Computed values

Task: estimate the transition-state theory on rev-vdW-DF2//r2SCAN+rVV10 result for 1-octanethiol adsorbed on clean TiN(100) (1.78 nm² supercell, gas pressure 10 Pa) (remark: not checked against measurements).
Answer: log10 of the equilibrium site occupancy (fraction of sites) by the intact molecule at 250 °C, neglecting reactions -3.2

Task: estimate the harmonic transition-state theory on rev-vdW-DF2 result for the reaction CHNH* → CH* + NH* on Mo/Si-terminated tetragonal MoSi2(110) (remark: this method missed its lab check on barriers).
Answer: log10 k<sub>f</sub>(200 °C) in s⁻¹ 1.6, log10 k<sub>f</sub>(300 °C) in s⁻¹ 3.7, log10 k<sub>f</sub>(400 °C) in s⁻¹ 5.2 and log10(k<sub>rev</sub>/s⁻¹) at 300 °C, per site at unit coverages -6.3

Q: What does rev-vdW-DF2 on r2SCAN+rVV10 geometries give for the reaction B-O + HF → B-F + H-O of one molecule with one B-O bond in B/P co-doped amorphous silica (3 B and 2 P per 14 Si, Si<sub>28</sub>B<sub>6</sub>P<sub>4</sub>O<sub>75</sub> supercell) (for one 1.35 Å B–O bond chosen for a low-energy transition state, attacked B bonded to 3 O, leaving O bonded to 1 B and 1 Si with a bond angle of 155°) (remark: the same calculation in r2SCAN+rVV10 missed its lab check on reaction energies; the glass is a bond-switching model; other bonds change too; the molecule splits at another bond first)?
A: The E(product) − E(empty glass) − E(free molecule) is -0.65 eV.

Task: estimate the r2SCAN+rVV10 result for Pca2₁ HfO<sub>2</sub> with 3.12% Ti on the cation sites (σ = 0, single SQS configuration, Hf<sub>31</sub>TiO<sub>64</sub>) (remark: not checked against measurements).
Answer: bulk modulus (Voigt–Reuss–Hill average) 223 GPa and polycrystalline shear modulus in the Hill approximation 120 GPa